DFT results

## ZnSe(110) [F-43m] on a Sr3GeO(100) [Pnma] substrate
r2SCAN+rVV10 results
work of interfacial separation: 1.31 J/m2
minimum interfacial distance: 2.25 Å
interface dipole: 2.27 eV

## R-3c LaCuO3(01-12) on I-4 Cu2ZnSnSe4(100)
r2SCAN+rVV10 results
remark: this method failed a lab check: work of separation
work of interfacial separation: 1.90 J/m2

## Al(111) [Fm-3m]/CaMgC2O6(10-11) [R-3] Schottky contact
r2SCAN+rVV10 with HSE06 band edges results
remark: this method failed a lab check: a barrier's change between two metals on one substrate
n-type barrier height: 2.38 eV
p-type barrier height: 4.82 eV

## Ag(100) [Fm-3m] on a Ba2CaWO6(001) [I4/m] substrate
r2SCAN+rVV10 results
remark: this method failed a lab check: work of separation
work of interfacial separation: 0.819 J/m2

## vertical W0.5Mo0.5Se2/WSTe heterostructure of monolayers
r2SCAN+rVV10 with HSE06 band edges results
remark: this method failed a lab check: barrier for holes
valence band offset of the bottom layer with respect to the top layer: 0.740 eV

## AlSb0.25As0.75–GaSb0.3125As0.6875 heterointerface on a (001) GaAs substrate
HSE06 + spin-orbit coupling results
conduction band offset of the second layer with respect to the first layer: 0.0725 eV
valence band offset of the first layer with respect to the second layer: -0.569 eV
calculated energy gap of the first layer: 1.41 eV
calculated energy gap of the second layer: 0.909 eV

## R3m InSe(0001) on P-6c2 BaTiSi3O9(0001)
r2SCAN+rVV10 results
work of interfacial separation: 0.269 J/m2
minimum interfacial distance: 2.98 Å
interface dipole: -0.114 eV

## TiO2(100) [P42/mnm] covered by BaHCl(001) [P4/nmm]
r2SCAN+rVV10 with HSE06 band edges results
valence band offset of the film with respect to the substrate: 1.20 eV
conduction band offset of the film with respect to the substrate: 2.26 eV

## vertical GeSe/InSe heterostructure of monolayers
r2SCAN+rVV10 with HSE06 band edges results
conduction band offset of the top layer with respect to the bottom layer: 0.881 eV

## TiCrC2(10-14) surface (space group R-3m)
r2SCAN results
workfunction: 4.3 eV

## P63/mmc MoTe2(0001) on R-3m RbLuS2(10-11), fit 2
r2SCAN+rVV10 with HSE06 band edges results
valence band offset of the film with respect to the substrate: 0.391 eV
conduction band offset of the film with respect to the substrate: -1.63 eV

## Ti5Te4(110) [I4/m] on a BaSe3(001) [P-421m] substrate
r2SCAN+rVV10 results
remark: this method failed a lab check: work of separation
work of interfacial separation: 0.946 J/m2

## calcite-type aluminium orthoborate
r2SCAN results
E_f: -3.0 eV atom⁻¹

## CoZn3 (space group I4/mmm)
r2SCAN results
modulus of elasticity in shear: 57 GPa
modulus of elasticity in tension: 150 GPa

## TbHg(110) [Pm-3m] on a ScSe(100) [Fm-3m] substrate
r2SCAN+rVV10 results
work of interfacial separation: 1.28 J/m2
minimum interfacial distance: 2.88 Å
ΔΦ (film relative to the substrate): 0.697 eV

## PtO2(010) [Pnnm] on a CaSnO3(001) [Pnma] substrate, lattice match 4
r2SCAN+rVV10 results
work of interfacial separation: 2.52 J/m2
minimum interfacial distance: 2.01 Å
interface dipole: 2.70 eV

## Sn(100) [I41/amd]/Cu2ZnGeSe4(001) [I-42m] Schottky contact, lattice match 2
r2SCAN+rVV10 with HSE06 band edges results
remark: this method failed a lab check: a barrier's change between two metals on one substrate
n-type barrier height: 0.242 eV
p-type barrier height: 0.554 eV

## BaTiO3(11-20) [R3m] on a CaZrO3(001) [Pnma] substrate
r2SCAN+rVV10 results
work of interfacial separation: 2.58 J/m2
minimum interfacial distance: 2.05 Å
interface dipole: 0.0291 eV

## Pm-3n W(100) on P63mc ZnO(10-10)
r2SCAN+rVV10 results
minimum interfacial distance: 1.88 Å
interface dipole: -0.148 eV

## Rb2PtCl6(100) [Fm-3m] on a MgTe2(100) [Pa-3] substrate
r2SCAN+rVV10 results
work of interfacial separation: 0.216 J/m2
minimum interfacial distance: 2.78 Å
interface dipole: -1.14 eV

## CH on BiOBr
r2SCAN+rVV10 results
remark: unreliable, as it has next to no gap
interfacial binding energy (Eb): 12.0 meV/Å²
interlayer distance d: 2.77 Å
interface dipole: -0.279 eV

## SnSe(010) [Cmcm] on a BaSnO3(110) [Pm-3m] substrate, lattice match 3
r2SCAN+rVV10 results
work of interfacial separation: 0.785 J/m2
minimum interfacial distance: 2.09 Å
interface dipole: -0.0893 eV

## CeO2(110) [Fm-3m] on a CuGaS2(110) [I-42d] substrate
r2SCAN+rVV10 results
work of interfacial separation: 1.34 J/m2
minimum interfacial distance: 1.85 Å
interface dipole: -2.33 eV

## CaF2(111) [Fm-3m] on a CaZnF4(112) [I41/a] substrate
r2SCAN+rVV10 results
work of interfacial separation: 1.14 J/m2
minimum interfacial distance: 2.01 Å
interface dipole: -0.809 eV

## YSi(001) [Cmcm] on a V2GaC(0001) [P63/mmc] substrate, lattice match 3
r2SCAN+rVV10 results
work of interfacial separation: 2.98 J/m2
minimum interfacial distance: 2.47 Å
ΔΦ (film relative to the substrate): -1.67 eV

## YPd3(100) [Pm-3m]/ZnAl2Se4(001) [I-4] Schottky contact
r2SCAN+rVV10 with HSE06 band edges results
remark: this method failed a lab check: a barrier's change between two metals on one substrate
n-type barrier height: 1.71 eV
p-type barrier height: 1.52 eV

## BiO2(111) [C2/c] covered by SiO2(110) [I-42d]
r2SCAN+rVV10 with HSE06 band edges results
valence band offset of the film with respect to the substrate: -0.776 eV
conduction band offset of the film with respect to the substrate: 4.74 eV

## CuTe(001) [Pmmn] on a HfO2(111) [P21/c] substrate
r2SCAN+rVV10 results
remark: this method failed a lab check: work of separation
work of interfacial separation: 0.441 J/m2

## AlAs(110) [F-43m] covered by Rb2SnCl6(110) [Fm-3m]
r2SCAN+rVV10 with HSE06 band edges results
valence band offset of the film with respect to the substrate: -2.77 eV
conduction band offset of the film with respect to the substrate: -0.978 eV

## Mo2CuAl5 (space group P4/mmm)
r2SCAN results
theoretical density: 5.59 g cm⁻³
signed distance to the hull of all other phases (positive above): 50 meV/atom
crystal binding energy relative to isolated atoms: 4.45 eV atom⁻¹
DOS at the Fermi level: 0.10 per eV per atom

## Pca21 ZrO2(100) on R-3m NaN3(01-12)
r2SCAN+rVV10 with HSE06 band edges results
valence band offset of the film with respect to the substrate: -1.09 eV
conduction band offset of the film with respect to the substrate: -0.822 eV

## CaMg2Sb2(0001) [P-3m1] on a GaAs(110) [F-43m] substrate, lattice match 3
r2SCAN+rVV10 results
work of interfacial separation: 0.709 J/m2
minimum interfacial distance: 2.55 Å
interface dipole: -1.20 eV